Formula; Symmetry; Case; Theory; Remark; Result
FeCo₅Ni₂(100) surface; I4/mmm, No. 139; thickness t = 6.9 Å; PBEsol; -; "N(E) within ~0.2 eV of EF 1.237 states/eV per atom; spin polarization P close to the Fermi level -71.13 %; largest on-site spin moment 2.871 Bohr magnetons"
NbOCl₂Br; C2, No. 5; -; DD-PBE0; -; "calculated widest band gap in the vicinity of the Fermi level 3.871 eV; calculated E_LUMO − E_HOMO 3.871 eV"
In₆P₄AsSb; C2, No. 5; neutral V_P (site 1 of 4), 36-atom supercell, referenced to the pure elements; SCAN+rVV10; doubtful: it includes the strain energy of another functional's geometry; formation energy E_f 2.63 eV
Ca₃PBrCl₂; P4/mmm, No. 123; -; PBEsol; -; calculated Eg 1.54 eV